Simulation summary

P4O9 (tetraphosphorus nonaoxide) (space group Cc) was studied in r2SCAN+D4, where its crystal density equals 2.55 g cm⁻³ and its ΔE vs. competing phases equals 65 meV per atom.

PbSn2Br2F4 (space group C2/m) was studied in r2SCAN+rVV10, where its crystal density equals 5.88 g cm⁻³ and its cohesion energy equals 3.81 eV/atom.

monoclinic sodium nickel dioxide was studied in r2SCAN+U, where its crystal density equals 4.80 g cm⁻³ and its ΔE vs. competing phases equals -28 meV per atom. As measured, it has a density of 4.72 g/cm³ (monoclinic low-temperature form).

Within DFT-r2SCAN, URhIn4Ga (space group P4/mmm) is found to have a crystal density of 9.30 g cm⁻³, a ΔE vs. competing phases of 35 meV per atom, a cohesion energy of 3.74 eV/atom and a density of states at the Fermi level of 0.38 per eV per atom.